Computed values

| Formula | Space group | Case | Method | Defect formation enthalpy ΔHf [eV] |
|---|---|---|---|---|
| Ca1 Pb4 S5 | Immm | neutral Ca on the Pb site (CaPb) (site 2 of 2), 30-atom cell, from the pure elements | SevenNet-l3i5 (machine-learned potential) | -3.11 |
| Ca5 Se4 Te1 | I4/m | neutral interstitial H (H_i), 30-atom cell, from the pure elements | r2SCAN+rVV10 | 1.91 |